formula, symmetry, case, theory, remark, result
methylated silica glass (SiCOH) with three Si atoms per methyl group (simulation cell Si30C10O55H30), -, "reaction Si-CH3 + CH3OH → Si-OCH3 + CH4 of one molecule with one Si-CH3 bond, representative 1.83 Å Si–C bond, attacked Si with O at 1.61, 1.62, 1.64 Å and C at 1.83 Å, leaving C bonded to 3 H and 1 Si, angles to the bond 110°, 111°, 112°", transition-state theory on r2SCAN+rVV10, not checked against measurements; the glass is a bond-switching model; may be several orders of magnitude too high; no tunnelling or back reaction, "log10 of the rate constant in s⁻¹ (once the molecule is beside the bond, 25 °C) -14.4; log10 of the rate per bond in s⁻¹ (in equilibrium with the gas at 1 bar, 25 °C) -20.9"
4H-SiC, -, "chlorine–arsenic defect pair (Cl_C–As_Si), Si at the h site, C at the k site, total moment 0 μB for q = +2 and 1 μB for q = +1, metastable geometry for q = +1", DD-r2SCAN, -, mass-weighted displacement ΔQ between the charge states (+2/+1) 1.64 amu^½ Å; largest displacement of an atom between the charge states (+2/+1) 0.28 Å
C, "Fd-3m, cubic", "hydrogen–sulfur defect pair (H_i–S_C), charge 0, Cs symmetry, atom: the defect's H, with 1 S as neighbours", r2SCAN, -, "on-site force constant (stiffest axis, with all other atoms held) 35.8 eV/Å²; on-site force constant (middle axis, with all other atoms held) 14.6 eV/Å²; on-site force constant (softest axis, with all other atoms held) 11.5 eV/Å²; harmonic zero-point energy with H less that with D 123 meV"
bare Cu2O(111), -, "C atom (in C8H21N2Si; bonded to 2 H, N and C; one of 4 alike) of reacted SiH2(NEt2)2 (split into C8H21N2Si (on Cu and O) and H (on Cu)), coverage 0.81 per nm²", r2SCAN+rVV10, "another termination may be more stable; the surface is metastable, as it has a lower form; includes a rearrangement of the slab; other products may be lower", bond length C-H 1.10 Å; bond length C-N 1.46 Å; bond length C-C 1.52 Å; height above the adsorbate-free surface's top heavy atom 3.8 Å